MACE-MPA-0 (machine-learned potential) run on HgHfCO (space group #156) (remark: without LO-TO splitting) finished: highest zone-center phonon = 508 cm⁻¹
PBEsol+D3(BJ) run on MgO (space group Fm-3m) finished: hole mass (harmonic mean over directions) = 0.848 m_e